Simulation summary

compound, case, theory, remark, "Hf 4f7/2 binding energy (referenced to the vacuum level of the adsorbate-free surface, calibrated to one measured line) [eV]"
amorphous HfO2 bearing 6.7 fluorine atoms per square nanometer, "surface Hf atom (bonded to 3 O and 3 F, and to Br of the adsorbate; 2.7 Å below the adsorbate-free surface's top heavy atom) beside intact adsorbed HBr, adsorption density 0.84 nm⁻²", r2SCAN ΔSCF on r2SCAN+rVV10 geometries, "its lab check passed, but had no case like this; one small patch, and a learned potential made the glass; the surface is metastable, as it has a lower form; its calibration, in a metal, may not carry over; at best metastable, as a reacted form is lower; a bond of the surface opens; less sure for a transition metal in a compound", 22.58